Relaxed structures from a DFT study of F on O's site next to a vacancy of O in Al2O3 (R-3c)

They can include metastable forms and reference structures, such as a clean host or a free molecule. Learned potentials proposed many of the starting structures, and made any amorphous part.

A periodic cell (Al76FO112, charge -2, net moment 1 μB), relaxed in HSE06:
189
Lattice="4.7596 10.9917 -4.3321 7.1393 -9.6178 -4.3321 -11.8989 -1.374 -4.3321" pbc="T T T"
F 0.805 1.193 -11.541
Al -0.091 -0.147 -10.933
Al 0.015 -2.8 -10.587
Al 2.448 1.34 -10.635
Al -2.382 1.374 -10.584
O -3.118 -5.317 -9.754
O 1.64 2.839 -9.753
O -3.112 2.865 -9.754
O -0.914 -4.124 -9.736
O 1.663 -2.868 -9.741
O -3.11 -2.838 -9.748
O -0.742 -1.331 -9.701
O 4.063 -1.295 -9.696
O -3.309 -0.001 -9.738
O 1.445 -0.042 -9.662
O 6.223 -0.008 -9.745
O -0.781 1.217 -9.675
O 4.055 1.243 -9.697
O -0.93 4.119 -9.743
O -3.11 5.394 -9.749
Al -4.752 -5.486 -8.895
Al 0.034 -5.491 -8.895
Al -2.398 -1.38 -8.88
Al 2.396 -1.386 -8.893
Al 7.142 -1.371 -8.903
Al 0.001 2.729 -8.911
Al 4.758 2.748 -8.903
Al -4.754 2.759 -8.905
Al -2.411 6.892 -8.899
Al -4.757 -8.234 -8.477
Al -2.384 -4.124 -8.421
Al 2.396 -4.129 -8.426
Al -4.763 0.008 -8.421
Al 0.02 -0.012 -8.363
Al 4.763 -0.004 -8.412
Al 9.517 -0.01 -8.427
Al -2.369 4.129 -8.427
Al 2.382 4.118 -8.444
Al -4.763 8.389 -8.418
O -6.407 -8.37 -7.574
O 0.738 -6.757 -7.574
O -6.239 -5.481 -7.578
O -1.457 -5.493 -7.577
O 3.314 -5.5 -7.582
O -4.042 -4.194 -7.577
O 0.738 -4.237 -7.58
O 5.493 -4.224 -7.593
O 3.112 -2.651 -7.569
O -6.426 -2.627 -7.581
O -1.664 -2.647 -7.567
O 7.869 -2.622 -7.591
O -3.845 -1.366 -7.574
O 0.92 -1.402 -7.551
O 5.689 -1.374 -7.567
O 10.444 -1.38 -7.577
O -6.402 -0.111 -7.59
O -1.653 -0.131 -7.563
O 3.116 -0.132 -7.569
O 7.867 -0.113 -7.577
O -4.018 1.49 -7.589
O 0.729 1.485 -7.568
O 5.501 1.486 -7.574
O -1.458 2.749 -7.583
O 3.306 2.746 -7.582
O 8.058 2.748 -7.58
O -6.182 2.764 -7.603
O -4.012 4.019 -7.584
O 0.73 4.007 -7.596
O 5.499 4.009 -7.579
O -6.399 5.604 -7.578
O -1.648 5.615 -7.588
O 3.109 5.614 -7.586
O -3.838 6.888 -7.587
O 0.918 6.875 -7.593
O -6.426 8.125 -7.563
O -1.644 8.13 -7.574
O -4.072 -6.675 -7.541
O 10.231 1.453 -7.54
O -1.573 -8.334 -7.44
O -4.015 9.666 -7.432
Al -2.404 -6.891 -6.774
Al -7.134 1.398 -6.758
Al 0.008 5.495 -6.756
Al -7.136 -6.869 -6.743
Al 2.379 -6.869 -6.741
Al -0.006 -2.767 -6.73
Al 4.766 -2.756 -6.732
Al -4.785 -2.731 -6.736
Al 9.514 -2.745 -6.739
Al -2.379 1.373 -6.734
Al 2.389 1.364 -6.743
Al 7.139 1.371 -6.733
Al -4.736 5.508 -6.748
Al 4.762 5.496 -6.744
Al -2.376 9.607 -6.723
Al 2.366 -9.622 -6.265
Al -4.764 -5.48 -6.25
Al -0.01 -5.517 -6.256
Al 4.789 -5.515 -6.268
Al 2.381 -1.387 -6.252
Al 7.14 -1.373 -6.255
Al -4.758 2.749 -6.253
Al 0.002 2.747 -6.264
Al 4.759 2.749 -6.257
Al -2.375 6.874 -6.26
Al 2.39 6.871 -6.266
Al 7.139 6.892 -6.254
Al -2.388 -1.378 -6.246
Al -7.179 -1.328 -6.241
Al -9.489 2.765 -6.226
O 6.225 -8.203 -5.504
O -10.276 -1.46 -5.455
O -7.903 0.178 -5.463
O 3.848 1.348 -5.455
O -7.729 2.703 -5.46
O 4.044 4.265 -5.452
O 1.468 5.508 -5.451
O 3.991 -9.759 -5.4
O 1.65 -8.133 -5.413
O -0.919 -6.85 -5.373
O 3.821 -6.858 -5.411
O -3.112 -5.601 -5.407
O 1.647 -5.605 -5.412
O 6.439 -5.588 -5.43
O -5.506 -4 -5.413
O -0.73 -4.016 -5.415
O 4.039 -4.02 -5.417
O 1.46 -2.763 -5.411
O -8.072 -2.714 -5.408
O -3.313 -2.744 -5.409
O 6.216 -2.743 -5.412
O -5.505 -1.479 -5.416
O -0.734 -1.505 -5.423
O 4.031 -1.495 -5.41
O -3.116 0.11 -5.417
O 1.656 0.096 -5.441
O 6.411 0.112 -5.412
O -5.654 1.364 -5.428
O -0.935 1.365 -5.44
O -3.106 2.636 -5.417
O 1.656 2.635 -5.447
O 6.413 2.642 -5.415
O -5.452 4.249 -5.413
O -0.735 4.242 -5.45
O -3.284 5.497 -5.418
O 6.229 5.509 -5.419
O -0.72 6.763 -5.421
O 4.041 6.772 -5.417
O 1.649 8.346 -5.418
O 6.408 8.371 -5.416
O 3.821 9.61 -5.416
Al -9.865 0.593 -5.177
Al 4.721 -8.26 -4.578
Al -2.385 -4.125 -4.574
Al 2.386 -4.126 -4.572
Al -4.769 0.009 -4.573
Al -0.002 -0.022 -4.594
Al 4.756 0.002 -4.567
Al -2.365 4.117 -4.578
Al 2.386 4.127 -4.582
Al 4.774 8.26 -4.574
Al 2.377 -6.864 -4.096
Al -0.001 -2.757 -4.089
Al -4.769 -2.745 -4.095
Al 4.751 -2.741 -4.086
Al -7.207 1.355 -4.1
Al -2.368 1.373 -4.083
Al 2.38 1.392 -4.109
Al -0.001 5.516 -4.122
Al 4.764 5.501 -4.099
O 0.685 1.211 -3.369
O 3.232 2.877 -3.433
O 0.917 4.169 -3.355
O 3.11 -5.38 -3.25
O 0.923 -4.128 -3.251
O -1.657 -2.865 -3.253
O -4.038 -1.266 -3.252
O 0.714 -1.285 -3.266
O -6.216 -0.006 -3.254
O -1.483 -0.038 -3.287
O 3.294 0.011 -3.263
O -1.628 2.874 -3.272
O 3.12 5.403 -3.255
O 3.1 -2.849 -3.245
O -4.023 1.262 -3.241
Al 0.106 2.752 -2.451
Al -2.389 -1.376 -2.408
Al 2.347 -1.347 -2.395
Al -0.031 0.028 -1.927

A periodic cell (Al76FO112, charge -1), relaxed in HSE06:
189
Lattice="4.7596 10.9917 -4.3321 7.1393 -9.6178 -4.3321 -11.8989 -1.374 -4.3321" pbc="T T T"
F 0.795 1.185 -11.506
Al -0.103 -0.163 -10.924
Al 0.011 -2.809 -10.584
Al 2.423 1.312 -10.606
Al -2.388 1.369 -10.581
O -3.108 -5.365 -9.76
O 1.647 2.83 -9.762
O -3.111 2.863 -9.752
O -0.921 -4.138 -9.742
O -3.113 -2.859 -9.746
O 1.657 -2.875 -9.736
O -0.747 -1.342 -9.696
O 4.056 -1.287 -9.699
O -3.307 -0.009 -9.739
O 6.22 -0.002 -9.745
O -0.787 1.21 -9.668
O 4.046 1.261 -9.722
O -0.925 4.112 -9.749
O -3.109 5.392 -9.748
O 1.445 -0.053 -9.649
Al -4.747 -5.491 -8.905
Al 0.013 -5.507 -8.904
Al -2.402 -1.391 -8.876
Al 2.393 -1.397 -8.88
Al 7.141 -1.371 -8.905
Al -0.002 2.723 -8.909
Al 4.763 2.748 -8.904
Al -4.755 2.757 -8.906
Al -2.404 6.889 -8.9
Al -4.764 -8.244 -8.439
Al -2.383 -4.133 -8.423
Al 2.384 -4.133 -8.424
Al -4.76 0.005 -8.423
Al 0.016 -0.015 -8.353
Al 4.76 -0.006 -8.413
Al 9.516 -0.012 -8.426
Al -2.37 4.126 -8.425
Al 2.38 4.115 -8.44
Al -4.763 8.369 -8.408
O -6.409 -8.372 -7.574
O -1.685 -8.34 -7.604
O 0.725 -6.77 -7.581
O -4.052 -6.697 -7.563
O -6.23 -5.494 -7.584
O -1.46 -5.502 -7.58
O 3.305 -5.501 -7.583
O -4.038 -4.209 -7.581
O 0.73 -4.244 -7.578
O 5.489 -4.226 -7.591
O -1.663 -2.653 -7.564
O 3.107 -2.652 -7.567
O -6.42 -2.631 -7.58
O 7.868 -2.63 -7.592
O -3.843 -1.37 -7.574
O 5.688 -1.374 -7.57
O 10.442 -1.384 -7.577
O -6.401 -0.111 -7.589
O -1.652 -0.133 -7.552
O 3.115 -0.126 -7.561
O 7.868 -0.115 -7.58
O -4.021 1.488 -7.586
O 0.73 1.485 -7.564
O 5.497 1.485 -7.58
O 10.239 1.459 -7.553
O -1.457 2.747 -7.577
O 3.306 2.748 -7.587
O 8.062 2.744 -7.581
O -6.192 2.761 -7.6
O -4.017 4.016 -7.583
O 0.729 4.005 -7.598
O 5.496 4.01 -7.589
O -6.402 5.601 -7.579
O -1.649 5.614 -7.589
O 3.113 5.611 -7.595
O -3.84 6.888 -7.584
O 0.922 6.875 -7.594
O -6.426 8.122 -7.557
O -1.645 8.131 -7.575
O 0.92 -1.4 -7.537
O -4.025 9.68 -7.443
Al -2.4 -6.885 -6.756
Al -7.13 1.39 -6.762
Al 0.006 5.497 -6.76
Al -7.141 -6.87 -6.74
Al 2.374 -6.871 -6.742
Al -0.007 -2.769 -6.724
Al 4.762 -2.753 -6.734
Al 9.512 -2.757 -6.74
Al -4.777 -2.739 -6.737
Al -2.379 1.372 -6.732
Al 2.39 1.37 -6.742
Al 7.14 1.369 -6.737
Al -4.74 5.505 -6.747
Al 4.764 5.499 -6.749
Al -2.378 9.608 -6.727
Al 2.372 -9.62 -6.262
Al -4.764 -5.487 -6.258
Al -0.009 -5.512 -6.262
Al 4.771 -5.505 -6.271
Al 7.139 -1.377 -6.257
Al -9.503 2.733 -6.315
Al -4.755 2.749 -6.257
Al 4.764 2.749 -6.262
Al 0.001 2.751 -6.262
Al -2.379 6.874 -6.259
Al 2.389 6.877 -6.268
Al 7.139 6.895 -6.252
Al -2.381 -1.378 -6.24
Al 2.377 -1.381 -6.24
Al -7.164 -1.34 -6.245
O 6.289 -8.155 -5.516
O -7.893 0.162 -5.454
O -7.801 2.67 -5.453
O 4.045 4.26 -5.456
O 1.465 5.508 -5.454
O 4.013 -9.745 -5.409
O 1.653 -8.133 -5.416
O -0.927 -6.878 -5.415
O 3.829 -6.861 -5.413
O -3.112 -5.61 -5.412
O 1.645 -5.609 -5.416
O 6.445 -5.603 -5.439
O -5.502 -4.004 -5.416
O -0.73 -4.018 -5.414
O 4.036 -4.019 -5.415
O 1.459 -2.758 -5.401
O -8.07 -2.715 -5.405
O -3.31 -2.746 -5.409
O 6.217 -2.749 -5.414
O -5.499 -1.479 -5.414
O -0.729 -1.497 -5.407
O 4.031 -1.494 -5.408
O -10.261 -1.43 -5.435
O -3.11 0.113 -5.411
O 1.652 0.111 -5.411
O 6.412 0.11 -5.415
O -5.666 1.37 -5.425
O -0.919 1.374 -5.415
O 3.848 1.357 -5.446
O -3.104 2.635 -5.417
O 1.657 2.637 -5.444
O 6.415 2.641 -5.418
O -5.47 4.236 -5.414
O -0.734 4.245 -5.445
O -3.293 5.495 -5.418
O 6.227 5.509 -5.42
O -0.723 6.764 -5.423
O 4.04 6.771 -5.421
O 1.651 8.353 -5.419
O 6.408 8.384 -5.412
O 3.829 9.617 -5.411
Al -9.773 0.511 -4.999
Al 4.744 -8.252 -4.585
Al -2.383 -4.126 -4.576
Al 2.383 -4.127 -4.569
Al -4.764 0.008 -4.574
Al 0.002 -0.003 -4.566
Al 4.761 -0.001 -4.569
Al -2.37 4.122 -4.581
Al 2.388 4.131 -4.615
Al 4.772 8.256 -4.569
Al 2.382 -6.868 -4.096
Al -4.766 -2.745 -4.095
Al 0.003 -2.746 -4.085
Al 4.755 -2.745 -4.085
Al -7.18 1.353 -4.11
Al -2.371 1.379 -4.083
Al 2.394 1.394 -4.109
Al -0.005 5.515 -4.124
Al 4.765 5.501 -4.105
O 3.21 2.887 -3.408
O 3.109 -5.381 -3.251
O -4.035 -1.261 -3.25
O 0.723 -1.257 -3.252
O -6.224 -0.001 -3.252
O -1.462 -0.016 -3.273
O 3.302 0.014 -3.258
O 0.738 1.277 -3.261
O -1.637 2.88 -3.269
O 0.916 4.152 -3.348
O 3.114 5.397 -3.273
O 0.924 -4.119 -3.248
O -1.652 -2.86 -3.25
O 3.104 -2.848 -3.241
O -4.026 1.263 -3.244
Al -2.383 -1.371 -2.409
Al 2.366 -1.344 -2.39
Al 0.055 2.789 -2.423
Al -0.016 0.017 -1.914

A periodic cell (Al76FO112, charge +2, net moment 1 μB), relaxed in HSE06:
189
Lattice="4.7596 10.9917 -4.3321 7.1393 -9.6178 -4.3321 -11.8989 -1.374 -4.3321" pbc="T T T"
Al -0.004 -0.004 -11.073
Al 0 -2.752 -10.593
Al -2.377 1.377 -10.594
Al 2.363 1.371 -10.574
O -0.914 -4.136 -9.753
O -3.106 -2.866 -9.751
O -0.924 4.129 -9.754
O -3.109 5.391 -9.753
O -3.101 -5.389 -9.742
O 1.652 -2.871 -9.748
O -0.731 -1.262 -9.746
O 4.028 -1.265 -9.747
O -3.303 0.007 -9.737
O 1.452 -0.004 -9.743
O 6.209 -0.003 -9.741
O -0.735 1.26 -9.735
O 4.027 1.261 -9.748
O -3.107 2.858 -9.743
O 1.648 2.861 -9.737
Al -4.762 -5.491 -8.901
Al 0.021 -5.499 -8.912
Al -2.383 -1.38 -8.945
Al 2.379 -1.379 -8.904
Al 7.139 -1.38 -8.897
Al 4.754 2.747 -8.897
Al -4.757 2.753 -8.945
Al 0.003 2.755 -8.913
Al -2.387 6.882 -8.909
Al -2.369 4.154 -8.452
Al -4.763 -8.238 -8.413
Al -2.372 -4.144 -8.435
Al 2.393 -4.123 -8.424
Al -4.755 -0.006 -8.421
Al 0.003 -0.005 -8.424
Al 4.755 -0.002 -8.41
Al 9.52 -0.002 -8.415
Al 2.38 4.121 -8.413
Al -4.764 8.246 -8.428
O -3.848 -9.62 -7.579
O -6.415 -8.354 -7.582
O -1.698 -8.354 -7.564
O -4.036 -6.754 -7.576
O 0.747 -6.795 -7.616
O -6.217 -5.485 -7.58
O -1.443 -5.518 -7.59
O 3.311 -5.508 -7.594
O 0.743 -4.26 -7.588
O -4.022 -4.233 -7.581
O 5.486 -4.226 -7.581
O -1.624 -2.66 -7.605
O -6.41 -2.619 -7.576
O 3.109 -2.638 -7.582
O 7.87 -2.635 -7.579
O -3.822 -1.382 -7.57
O 0.921 -1.381 -7.583
O 5.683 -1.371 -7.576
O 10.446 -1.376 -7.582
O -1.668 -0.118 -7.554
O 3.104 -0.113 -7.578
O 7.868 -0.109 -7.577
O 0.712 1.484 -7.57
O 5.487 1.487 -7.577
O 10.244 1.487 -7.579
O -6.196 2.721 -7.55
O 3.301 2.747 -7.576
O 8.06 2.749 -7.581
O -1.445 2.785 -7.598
O -4.02 4.017 -7.595
O 0.731 4.012 -7.576
O 5.488 4.007 -7.578
O -6.405 5.603 -7.582
O -1.648 5.62 -7.586
O 3.111 5.605 -7.578
O -3.834 6.879 -7.586
O 0.927 6.864 -7.579
O -6.411 8.131 -7.583
O -1.651 8.142 -7.581
O -4.034 9.74 -7.589
O -6.393 -0.083 -7.544
O -4.018 1.463 -7.523
Al -7.139 -6.862 -6.753
Al -7.223 1.376 -6.812
Al -2.317 1.438 -6.818
Al -2.4 -6.857 -6.719
Al 2.383 -6.87 -6.741
Al -4.762 -2.758 -6.745
Al 0.035 -2.771 -6.745
Al 4.76 -2.743 -6.737
Al 9.522 -2.747 -6.745
Al 2.376 1.372 -6.744
Al 7.139 1.375 -6.739
Al -4.758 5.523 -6.747
Al 0.001 5.496 -6.736
Al 4.759 5.495 -6.74
Al -2.402 9.603 -6.72
Al -4.762 -5.492 -6.259
Al -0.005 -5.502 -6.253
Al -2.331 -1.494 -6.342
Al -7.135 -1.371 -6.258
Al 2.381 -1.373 -6.258
Al 7.137 -1.375 -6.254
Al 4.757 2.746 -6.255
Al -9.529 2.758 -6.259
Al -4.696 2.82 -6.327
Al 0.014 2.759 -6.258
Al -2.373 6.87 -6.259
Al 2.381 6.868 -6.251
Al 7.137 6.878 -6.263
Al 2.38 -9.627 -6.182
Al 4.764 -5.482 -6.244
O 4.033 -9.725 -5.416
O 1.652 -8.133 -5.42
O 6.411 -8.129 -5.421
O -0.921 -6.876 -5.419
O 3.838 -6.88 -5.433
O -3.109 -5.606 -5.413
O 1.651 -5.616 -5.426
O 6.416 -5.605 -5.407
O -5.488 -3.996 -5.417
O -0.727 -4.013 -5.422
O 4.028 -4.008 -5.415
O -8.061 -2.734 -5.416
O -3.297 -2.749 -5.416
O 1.453 -2.75 -5.419
O 6.216 -2.744 -5.411
O -10.245 -1.478 -5.424
O -5.482 -1.464 -5.405
O -0.746 -1.492 -5.424
O 4.028 -1.484 -5.412
F -3.17 -0.007 -5.407
O -7.813 0.149 -5.403
O 1.639 0.11 -5.416
O 6.413 0.117 -5.4
O -10.429 1.375 -5.414
O -0.983 1.351 -5.424
O 3.835 1.375 -5.407
O -7.808 2.598 -5.423
O -3.106 2.582 -5.412
O 1.642 2.631 -5.414
O 6.414 2.636 -5.402
O -5.47 4.211 -5.423
O -0.734 4.226 -5.414
O 4.036 4.229 -5.399
O -3.301 5.489 -5.426
O 1.455 5.495 -5.412
O 6.215 5.496 -5.41
O -0.728 6.756 -5.414
O 4.032 6.756 -5.412
O 1.65 8.359 -5.414
O 6.41 8.363 -5.419
O 3.834 9.625 -5.422
Al 4.765 -8.24 -4.568
Al -2.372 -4.131 -4.565
Al 2.379 -4.124 -4.576
Al -9.54 -0.009 -4.566
Al -0.012 -0.015 -4.58
Al 4.753 -0.003 -4.579
Al -2.373 4.146 -4.567
Al 2.371 4.124 -4.58
Al 4.76 8.248 -4.578
Al -4.827 -0.081 -4.43
Al 2.378 -6.869 -4.089
Al -4.76 -2.785 -4.084
Al -0.002 -2.755 -4.089
Al 4.757 -2.743 -4.09
Al 2.356 1.361 -4.106
Al 0.001 5.501 -4.085
Al 4.759 5.502 -4.092
Al -7.244 1.38 -4.018
Al -2.333 1.455 -4.018
O 3.108 -5.384 -3.253
O 0.923 -4.125 -3.251
O 3.105 -2.854 -3.252
O 0.715 -1.256 -3.255
O -1.496 0.004 -3.277
O -4.033 1.242 -3.307
O 0.704 1.263 -3.26
O 3.07 2.856 -3.26
O -1.653 -2.861 -3.25
O -4.045 -1.274 -3.236
O -6.241 0.025 -3.242
O 3.305 0.018 -3.242
O -1.632 2.893 -3.235
O 0.922 4.129 -3.244
O 3.118 5.372 -3.237
Al -2.376 -1.384 -2.395
Al 2.378 -1.37 -2.412
Al 0.016 2.758 -2.39
Al 0.001 0.004 -1.926

A periodic cell (Al76FO112, charge +3), relaxed in HSE06:
189
Lattice="4.7596 10.9917 -4.3321 7.1393 -9.6178 -4.3321 -11.8989 -1.374 -4.3321" pbc="T T T"
Al -0.007 0.01 -11.08
Al 0.007 -2.731 -10.597
Al -2.382 1.379 -10.597
Al 2.362 1.367 -10.582
O -3.089 -5.427 -9.756
O -0.733 -1.265 -9.75
O -0.737 1.261 -9.759
O 4.033 1.261 -9.759
O -3.113 2.865 -9.758
O -0.926 4.126 -9.752
O -0.896 -4.148 -9.742
O -3.093 -2.884 -9.747
O 1.65 -2.868 -9.729
O 4.03 -1.266 -9.731
O -3.327 0.014 -9.745
O 1.45 0.003 -9.74
O 6.22 -0.012 -9.722
O 1.653 2.864 -9.744
O -3.109 5.394 -9.749
Al 4.757 2.742 -8.978
Al -4.767 -5.504 -8.896
Al -2.368 -1.386 -8.907
Al 2.372 -1.361 -8.9
Al 7.152 -1.386 -8.902
Al -0.012 2.747 -8.921
Al -4.726 2.807 -8.926
Al -2.39 6.896 -8.916
Al 0.107 -5.301 -8.77
Al -4.774 -8.238 -8.417
Al -2.388 -4.12 -8.418
Al 2.448 -4.08 -8.408
Al -4.699 -0.033 -8.412
Al -0.014 -0.001 -8.434
Al 4.768 -0.018 -8.412
Al 9.533 -0.013 -8.422
Al -2.368 4.143 -8.431
Al 2.364 4.125 -8.426
Al -4.754 8.269 -8.418
O 0.688 -6.813 -7.727
O -3.837 -9.603 -7.587
O -6.428 -8.358 -7.589
O -1.667 -8.312 -7.576
O -4.035 -6.756 -7.584
O -6.215 -5.497 -7.581
O -1.418 -5.51 -7.629
O 3.283 -5.503 -7.59
O -4.025 -4.241 -7.582
O 5.463 -4.239 -7.586
O 7.872 -2.662 -7.579
O -6.404 -2.631 -7.584
O -1.63 -2.648 -7.582
O 3.125 -2.606 -7.572
O -3.821 -1.396 -7.583
O 0.933 -1.356 -7.575
O 5.694 -1.379 -7.57
O 10.453 -1.391 -7.578
O -6.366 -0.113 -7.598
O -1.664 -0.116 -7.59
O 7.889 -0.141 -7.58
O -4.057 1.495 -7.574
O 0.698 1.487 -7.597
O 5.508 1.488 -7.59
O 10.237 1.485 -7.58
O 3.299 2.734 -7.592
O 8.026 2.742 -7.56
O -6.25 2.778 -7.566
O -1.475 2.75 -7.59
O -4.044 4.023 -7.593
O 0.721 4.008 -7.587
O 5.479 4.02 -7.598
O -6.401 5.628 -7.577
O -1.657 5.616 -7.583
O 3.128 5.576 -7.554
O -3.836 6.887 -7.578
O 0.935 6.853 -7.584
O -6.41 8.142 -7.579
O -1.645 8.126 -7.572
O -4.033 9.746 -7.553
O 0.788 -4.209 -7.525
O 3.126 -0.076 -7.55
Al 2.381 -6.888 -6.765
Al 7.165 1.316 -6.762
Al 2.315 1.383 -6.773
Al -0.01 5.492 -6.755
Al 4.795 5.536 -6.761
Al -7.144 -6.864 -6.748
Al -2.398 -6.856 -6.734
Al -4.777 -2.748 -6.733
Al 0.012 -2.711 -6.717
Al 4.771 -2.746 -6.726
Al 9.521 -2.748 -6.735
Al -2.386 1.373 -6.745
Al -4.754 5.523 -6.742
Al -2.386 9.575 -6.71
Al 4.765 2.744 -6.435
Al -4.766 -5.49 -6.254
Al 4.741 -5.49 -6.255
Al -2.377 -1.387 -6.263
Al 7.145 -1.397 -6.257
Al -4.761 2.773 -6.31
Al -0.037 2.75 -6.279
Al -2.378 6.864 -6.262
Al 2.379 6.865 -6.26
Al 7.153 6.897 -6.264
Al 2.4 -9.646 -6.217
Al -0.017 -5.475 -6.192
Al 2.396 -1.365 -6.248
Al -7.157 -1.219 -6.206
O 1.636 2.616 -5.453
O 4.037 -9.74 -5.402
O 1.64 -8.131 -5.449
O 6.41 -8.134 -5.416
O -0.919 -6.867 -5.431
O 3.825 -6.881 -5.419
O -3.093 -5.602 -5.423
O 1.64 -5.624 -5.438
O 6.403 -5.615 -5.425
O -5.489 -4 -5.414
O -0.733 -4.003 -5.409
O 4.026 -4.005 -5.417
O 6.222 -2.757 -5.413
O -8.053 -2.693 -5.405
O -3.306 -2.746 -5.411
O 1.461 -2.733 -5.408
O -10.245 -1.465 -5.413
O -0.726 -1.482 -5.415
O 4.038 -1.475 -5.406
O -5.486 -1.45 -5.411
O -3.105 0.101 -5.419
O 1.675 0.133 -5.41
O 6.431 0.117 -5.429
O -10.433 1.396 -5.437
O -0.935 1.374 -5.421
O -3.138 2.628 -5.427
O -5.521 4.21 -5.43
O -0.748 4.235 -5.431
O -3.314 5.489 -5.417
O 1.455 5.492 -5.423
O 6.203 5.509 -5.429
O 4.029 6.722 -5.399
O -0.729 6.755 -5.416
O 1.663 8.342 -5.41
O 6.419 8.37 -5.415
O 3.844 9.61 -5.414
O -7.857 0.217 -5.286
F -5.559 1.369 -5.334
O 3.943 1.484 -5.274
O 6.276 2.687 -5.294
O 4.059 4.106 -5.299
Al 4.76 -8.25 -4.574
Al -2.381 -4.11 -4.569
Al 2.384 -4.113 -4.579
Al -9.53 0.017 -4.574
Al -0.018 -0.001 -4.573
Al -2.392 4.103 -4.583
Al 2.306 4.107 -4.643
Al 4.776 8.259 -4.576
Al -4.666 -0.093 -4.503
Al 4.803 -0.058 -4.541
Al 2.39 -6.867 -4.104
Al -4.76 -2.779 -4.085
Al 4.764 -2.751 -4.075
Al 0.012 -2.729 -4.08
Al 2.315 1.338 -4.078
Al -2.38 1.364 -4.099
Al -0.051 5.511 -4.113
Al 4.756 5.562 -4.071
Al -7.155 1.195 -3.934
Al 4.743 2.743 -3.883
O 3.1 -5.379 -3.259
O 0.932 -4.106 -3.26
O -4.029 1.232 -3.251
O 0.697 1.267 -3.252
O -1.687 2.853 -3.258
O 3.046 2.872 -3.275
O 0.846 4.097 -3.31
O -1.635 -2.877 -3.24
O 3.116 -2.847 -3.243
O -4.009 -1.301 -3.229
O 0.744 -1.245 -3.249
O -6.162 -0.061 -3.212
O -1.461 -0.009 -3.249
O 3.316 0.047 -3.224
O 3.11 5.34 -3.195
Al -2.36 -1.391 -2.398
Al 2.408 -1.353 -2.395
Al -0.077 2.715 -2.409
Al 2.171 4.113 -2.084
Al 0.005 -0.01 -1.922
